{"compound": "the aqueous conversion of [TiOCl(H2O)4]⁺ (distorted octahedral, singlet) to [TiOCl(H2O)3]⁺ (trigonal bipyramidal, singlet)", "system": "balanced by liquid water", "method": "LC-ωPBE-D3(BJ)/SMD//B3LYP-D4 with no outer waters", "remark": "not checked against measurements", "Gibbs energy change under standard-state conditions at 25 °C [kJ mol⁻¹]": 12.8}
{"compound": "(110) ZnF2", "system": "ligand transfer F* + Si(CH3)4 → CH3* + SiF(CH3)3, which hands CH3 to a top Zn atom (originally bonded to 5 F), 1.65 nm^2 surface supercell", "method": "r2SCAN+rVV10", "transition-state Bader charge of the reacting F atom [e]": -0.83, "transition-state Bader charge of the reacting Si atom [e]": 2.85, "transition-state Bader charge of the reacting C atom [e]": -0.40}
{"compound": "Σ3 (112)[1-10] symmetric tilt grain boundary of CsCl-structured RuAl with substitutional P on Al sites", "system": "2.29 solutes per nm² of boundary", "method": "r2SCAN", "remark": "the solute's site lies off the boundary plane", "nearest-neighbour P–Ru spacing (minimum) [Å]": 2.37, "nearest-neighbour P–Al spacing (minimum) [Å]": 2.75, "Bader charge qB of the P impurity [e]": -0.39, "segregation-induced normal expansion of the grain boundary, relative to the undecorated boundary [Å]": -0.02}
{"compound": "Ge", "space_group": "Fd-3m", "system": "ordered alloy with Si on 1 of 8 Ge sites, neutral Ge7Si cell of symmetry P-43m, in tension along [111], other stresses relaxed", "method": "PBEsol", "true tensile stress σ at ε = 1% [GPa]": 1.40, "true tensile stress σ at ε = 2.5% [GPa]": 3.43, "true tensile stress σ at ε = 5% [GPa]": 6.42, "true tensile stress σ at ε = 7.5% [GPa]": 8.91, "true tensile stress σ at ε = 10% [GPa]": 11.4, "true tensile stress σ at ε = 12.5% [GPa]": 13.0}
{"compound": "the 180° domain wall on (21-30) in wurtzite Al0.667Y0.333N", "system": "an IDB* with a kink every 2½ cells, whose step moves those kinks, one random arrangement of 216 sites", "method": "r2SCAN+rVV10", "single-domain lattice constant a [Å]": 3.339, "c_single-domain [Å]": 5.200}
{"compound": "Ru (elemental ruthenium)", "space_group": "P6_3/mmc, No. 194", "system": "F atom adsorption on the (0001) surface, unreconstructed, with the B step (close-packed, with a triangular microfacet), on the vicinal (01-19) surface with terraces 10.5 Å wide on average, between A and B steps in turn, one F per 8.1 Å of step, with F in the terrace's middle, bonded to 1 Ru of the terrace", "method": "PBEsol", "remark": "not checked against measurements; on a coarse k-mesh; may be a saddle", "relative energy (lowest-energy mid-terrace site set to zero) [eV]": 0.20}
{"compound": "low-density amorphous InGaZnO4 (5.24 g/cm³)", "system": "O atom (bonded to 2 In and 1 Ga; 2.93 Å from the defect) at an O vacancy (charge 0; the missing O was bonded to 2 Ga and 1 Zn; nearest metals Zn at 1.4 Å, Ga at 1.7 Å, Ga at 2.8 Å, Ga at 3.6 Å and In at 3.7 Å)", "method": "HSE06 on r2SCAN geometries", "remark": "such values missed their lab check; a learned potential made the glass; the sign means little, as η is near 1", "¹⁷O C_Q [MHz]": -3.40}
{"compound": "CH3CHCH* on Si-terminated NbSi2(10-12)", "method": "rev-vdW-DF2", "shortest C–Si bond length between adsorbate and surface [Å]": 1.85, "shortest C–Nb bond length between adsorbate and surface [Å]": 2.46, "adsorbate C–H bond length [Å]": 1.10, "length of the longest C-C bond within the adsorbed species [Å]": 1.50}
{"compound": "TiSi", "space_group": "Pnma", "system": "O trapped at a vacancy of Si, O next to 5 Ti, including the vacancy's formation, O taken from H2O with release of H2, removed Si referred to the pure element", "method": "r2SCAN", "remark": "not checked against measurements", "dissolution energy neglecting zero-point vibrations [eV]": 0.79, "ZPE-corrected solution energy [eV]": 0.56}
{"compound": "hydroxylated rutile SnO2(110), with 4.7 terminal OH and 4.7 bridging OH per nm²", "system": "reaction OH* + BuSH → SBu* + H2O (BuSH = butanethiol), 1.29 nm² cell, gas at 10 Pa", "method": "transition-state theory on rev-vdW-DF2//r2SCAN+rVV10", "remark": "this method missed its lab check on sticking probabilities; sensitive to the slab's thickness", "lg(r_net / s⁻¹) per site, competing pathways excluded, T = 150 °C": -8.8, "lg(r_net / s⁻¹) per site, competing pathways excluded, T = 250 °C": -7.4, "lg(r_net / s⁻¹) per site, competing pathways excluded, T = 350 °C": -6.5, "lg(r_net / s⁻¹) per site, competing pathways excluded, T = 450 °C": -5.8}
{"compound": "Zr-doped polar orthorhombic (Pca2_1) HfO2 with Zr on 25% of cation sites, the dopants filling adjacent cation planes normal to the polar phase's c axis in turn", "system": "unstressed Hf24Zr8O64 supercell, single-domain, long axis labelled 1, positive 3 along the polarization relative to the fluorite parent phase", "method": "HSE06", "remark": "not checked against measurements", "piezoelectric stress constant e33 [C/m2]": -1.32, "piezoelectric stress constant e31 [C/m2]": -1.87, "piezoelectric stress constant e32 [C/m2]": -1.49, "piezoelectric stress constant e15 [C/m2]": -0.31, "piezoelectric stress constant e24 [C/m2]": 0.57}
{"compound": "gas-phase reaction SiMe2(NMe2)2 + NH3 → SiMe2(NH2)(NMe2) + HNMe2", "method": "transition-state theory on CCSD(T)//PBE0-D3(BJ)", "remark": "not checked against measurements; the barrier from the reactants' complex may be much higher", "log10 k_eff (s⁻¹) per molecule at 100 Pa co-reactant pressure and 200 °C": -13.6, "log10 k_eff (s⁻¹) per molecule at 100 Pa co-reactant pressure and 300 °C": -10.9, "log10 k_eff (s⁻¹) per molecule at 100 Pa co-reactant pressure and 400 °C": -8.9}
{"compound": "surface dissociation step NCH2CH2N* + * → NCH2CHN* + H* on Al/Ni-terminated NiAl(110)", "method": "optB88-vdW//rev-vdW-DF2", "remark": "not checked against measurements", "ΔE_rxn (species adsorbed separately) [eV]": 0.43}
{"compound": "the gas-phase silylation AlF3 + SiHCl3 → Al(SiCl3)F2 + HF", "method": "ωB97X-D3(BJ)", "r(Al–F) of the reacting bond in the first reactant [Å]": 1.64, "Mayer's bond order for the reacting aluminum-fluorine bond in the first-listed reactant": 1.15, "Hirshfeld partial charge on the Al atom of the first reactant [e]": 0.86, "length of the reacting H–Si bond in the second reactant [Å]": 1.47, "Mayer bond order (MBO) of the reactive H–Si bond in the second reactant": 0.94}
{"compound": "non-crystalline Ga2O3", "system": "Ga atom (neighbours O at 1.81, 1.85, 1.88 and 1.89 Å; nearest metal Ga at 3.00 Å; 2.45 Å from the defect) at an O vacancy (charge +2; the missing O was bonded to 2 Ga; nearest metals Ga at 2.4 Å, Ga at 2.7 Å, Ga at 3.0 Å, Ga at 3.3 Å and Ga at 3.5 Å)", "method": "r2SCAN", "remark": "such values missed their lab check; a learned potential made the glass", "gallium-71 quadrupolar coupling C_Q [MHz]": -20.9, "quadrupolar asymmetry": 0.45}
{"compound": "fluorinated MgO(111), with 13.1 bridging F per nm²", "method": "r2SCAN on r2SCAN+rVV10 geometries", "surface-normal component of the clamped-ion dielectric tensor at the center of a thin slab": 2.8}